Computed values

We ran one-shot HSE06 on r2SCAN+rVV10 orbitals and geometries on an isolated (100)-oriented ZnO film with 6 cation layers, taken from the body-centred tetragonal P42/mnm structure (4 H2O adsorbed per side per 36 Å², (2×1) surface unit cell, indices of the 5.5 × 5.5 × 3.3 Å bulk cell) (remark: not checked against measurements) and found that its total energy referenced to the bulk P63mc wurtzite crystal and isolated H2O molecules (T = 0 K) is -93.7 meV per cation and its energy of the crystal that it was cut from relative to the bulk wurtzite (P63mc) phase is 50.7 meV per cation.